binary-encounter-Bethe (BEB) theory on G0W0 levels//ωB97X-D3(BJ) gives gaseous Al(vinyl) (name: vinylaluminium) (remark: not checked against measurements) an electron-impact ionization rate constant (Maxwellian EEDF, Te = 2 eV) of 7.6e-16 m³/s, an electron-impact ionization rate constant (Maxwellian EEDF, Te = 3 eV) of 4.3e-15 m³/s, an electron-impact ionization rate constant (Maxwellian EEDF, Te = 5 eV) of 2.1e-14 m³/s and an electron-impact ionization rate constant (Maxwellian EEDF, Te = 10 eV) of 8.4e-14 m³/s.

binary-encounter-Bethe (BEB) theory on Hartree-Fock orbitals with an ωB97M-V threshold gives gaseous PtCl2(PMe3) (name: dichloro(trimethylphosphine)platinum) (remark: not checked against measurements) an electron-impact ionization rate constant (Maxwellian EEDF, Te = 2 eV) of 6.4e-16 m³/s, an electron-impact ionization rate constant (Maxwellian EEDF, Te = 3 eV) of 4.9e-15 m³/s, an electron-impact ionization rate constant (Maxwellian EEDF, Te = 5 eV) of 3.1e-14 m³/s and an electron-impact ionization rate constant (Maxwellian EEDF, Te = 10 eV) of 1.6e-13 m³/s.

binary-encounter-Bethe (BEB) theory on G0W0 levels//ωB97X-D3(BJ) predicts that gaseous SnH3 (name: tin trihydride) (remark: not checked against measurements) has an electron-impact ionization rate constant (Maxwellian EEDF, Te = 2 eV) of 3.8e-16 m³/s, an electron-impact ionization rate constant (Maxwellian EEDF, Te = 3 eV) of 2.5e-15 m³/s, an electron-impact ionization rate constant (Maxwellian EEDF, Te = 5 eV) of 1.3e-14 m³/s and an electron-impact ionization rate constant (Maxwellian EEDF, Te = 10 eV) of 5.5e-14 m³/s.

binary-encounter-Bethe (BEB) theory on G0W0 levels//ωB97X-D3(BJ) gives gaseous Ru(MeCp)2 (name: bis(methylcyclopentadienyl)ruthenium) (remark: not checked against measurements) an electron-impact ionization rate constant (Maxwellian EEDF, Te = 2 eV) of 2.6e-15 m³/s, an electron-impact ionization rate constant (Maxwellian EEDF, Te = 3 eV) of 1.4e-14 m³/s, an electron-impact ionization rate constant (Maxwellian EEDF, Te = 5 eV) of 7e-14 m³/s and an electron-impact ionization rate constant (Maxwellian EEDF, Te = 10 eV) of 3e-13 m³/s.

binary-encounter-Bethe (BEB) theory on G0W0 levels//ωB97X-D3(BJ) gives gaseous iPr (name: isopropyl radical) (remark: not checked against measurements) an electron-impact ionization rate constant (Maxwellian EEDF, Te = 2 eV) of 3e-16 m³/s, an electron-impact ionization rate constant (Maxwellian EEDF, Te = 3 eV) of 2e-15 m³/s, an electron-impact ionization rate constant (Maxwellian EEDF, Te = 5 eV) of 1.2e-14 m³/s and an electron-impact ionization rate constant (Maxwellian EEDF, Te = 10 eV) of 6.2e-14 m³/s.

binary-encounter-Bethe (BEB) theory on G0W0 levels//ωB97X-D3(BJ) predicts that gaseous Sn(OAc) (name: (acetato)tin) (remark: not checked against measurements) has an electron-impact ionization rate constant (Maxwellian EEDF, Te = 2 eV) of 1.1e-15 m³/s, an electron-impact ionization rate constant (Maxwellian EEDF, Te = 3 eV) of 5.3e-15 m³/s, an electron-impact ionization rate constant (Maxwellian EEDF, Te = 5 eV) of 2.4e-14 m³/s and an electron-impact ionization rate constant (Maxwellian EEDF, Te = 10 eV) of 9.8e-14 m³/s.

binary-encounter-Bethe (BEB) theory on G0W0 levels//ωB97X-D3(BJ) predicts that gaseous SiF2Br2 (name: dibromodifluorosilane) (remark: not checked against measurements) has an electron-impact ionization rate constant (Maxwellian EEDF, Te = 2 eV) of 1.8e-16 m³/s, an electron-impact ionization rate constant (Maxwellian EEDF, Te = 3 eV) of 1.9e-15 m³/s, an electron-impact ionization rate constant (Maxwellian EEDF, Te = 5 eV) of 1.4e-14 m³/s and an electron-impact ionization rate constant (Maxwellian EEDF, Te = 10 eV) of 7.8e-14 m³/s.

binary-encounter-Bethe (BEB) theory on G0W0 levels//ωB97X-D3(BJ) predicts that gaseous MoI2 (name: molybdenum diiodide) (remark: not checked against measurements) has an electron-impact ionization rate constant (Maxwellian EEDF, Te = 2 eV) of 1.2e-15 m³/s, an electron-impact ionization rate constant (Maxwellian EEDF, Te = 3 eV) of 7.7e-15 m³/s, an electron-impact ionization rate constant (Maxwellian EEDF, Te = 5 eV) of 4e-14 m³/s and an electron-impact ionization rate constant (Maxwellian EEDF, Te = 10 eV) of 1.6e-13 m³/s.